Simulation summary

crystal	method	remark	result
a single Au adatom on one layer of pseudomorphic Au on Ru(0001)	transition-state theory on PBEsol with r2SCAN+rVV10's prefactor	not checked against measurements; the added element's arrangement is assumed; only a scale, as the barrier is under 3 kT	Γ_hop per path in the easiest direction at 100 °C 5.6e+10 s⁻¹; Γ_hop per path in the easiest direction at 250 °C 1.3e+11 s⁻¹; Γ_hop per path in the easiest direction at 400 °C 2.1e+11 s⁻¹
isolated Ni adatom on 2 ML of pseudomorphic Ni on Cu(100)	transition-state theory on r2SCAN+rVV10 with PBEsol's prefactor	not checked against measurements; the added element's arrangement is assumed	Γ_hop per path in the easiest direction at 25 °C 0.062 s⁻¹; Γ_hop per path in the easiest direction at 100 °C 36 s⁻¹; Γ_hop per path in the easiest direction at 250 °C 51000 s⁻¹; Γ_hop per path in the easiest direction at 400 °C 2.9e+06 s⁻¹